Simulation summary

* tetragonal TiTaMoAl (P4mm, no. 99): PET-MAD-S 1.6 (machine-learned potential) bulk modulus 153 GPa
* orthorhombic HgGeSe(100) slab (Pmn2_1, no. 31), slab thickness = 11.6 Å: GGA-PBEsol surface energy per unit area 0.26 J/m²
* tetragonal HfIn2 (P4/mmm, no. 123), Ge-for-In substitution, site fraction 1/16: rMS-RPBEl (remark: doubtful: it includes the strain energy of another functional's geometry) ΔE_sub -0.24 eV
* trigonal FeCo2(11-20) slab (P-3m1, no. 164), slab thickness = 7.9 Å: GGA-PBEsol density of states N(E) averaged over approximately EF ± 0.2 eV 1.075 states/eV per atom, spin polarization around the Fermi energy -70.71 %, largest local spin magnetic moment μ_spin 2.887 μ_B